compound  space group  theory  remark  SiC$_{2}$N$_{4}$–GeC$_{2}$N$_{4}$ mixing energy (Pn-3m endmembers as reference) [meV/atom]
SiGeC$_{4}$N$_{8}$  P-43m  TPSS  doubtful: the cell and its end members may not have kept one structure  -0.172